Simulation summary

GGA-PBEsol run on ZrTi6Ge4(0001) surface (space group R-3m, No. 166), 21.1 Å film finished: work function Φ = 4.7 eV
r²SCAN run on MgLaCu2(10-10) surface (space group P63/mmc, No. 194), 4.0 Å film (remark: doubtful) finished: electronic density of states near the Fermi level (within about 0.2 eV) = 0.934 states/eV per atom
r²SCAN run on Sr3CaFe4O12 (space group P4/mmm, No. 123), Cu_Fe, 1 in 8 (remark: doubtful) finished: energy of substitution = 3.0 eV
SevenNet-l3i5 (machine-learned potential) run on BaCu4As2 (space group R-3m, No. 166), S_As, 1 in 8 finished: energy of substitution = -0.5 eV